Computed values

Calculations on tetragonal Al₂GaZr (I4/mmm, tetragonal) with PET-OMAD-S (machine-learned potential) yield an energy of formation of -0.51 eV per atom.

Calculations on orthorhombic TaHf₂C₂N (Imm2, orthorhombic) with RPA@r²SCAN yield an energy of formation of -1.20 eV per atom.